Simulation summary

Q: What does r2SCAN give for Ru$_{2}$MnNb [P4/mmm, #123]?
A: The near-Fermi-level density of states (DOS, window half-width ≈ 0.4 eV) is 0.517 states/eV per atom, the spin polarization around the Fermi energy is 52.41 % and the largest atomic spin magnetic moment is 3.648 μ_B.

Task: estimate the r2SCAN+rVV10 result for the (001) surface of ScTiNi [Pnma] (14.7 Å film).
Answer: surface energy σ 2.11 J/m^2